crystal, symmetry, theory, relative energy of the chalcopyrite form by the RPA [meV per atom], absolute RPA energy difference from the chalcopyrite form [meV per atom]
3R-AgScO2, -, the RPA on a second structure type (on r²SCAN's orbitals), 262, 262
TiMoC2, "R-3m, #166", the RPA on a second structure type (on r²SCAN's orbitals), 653, 653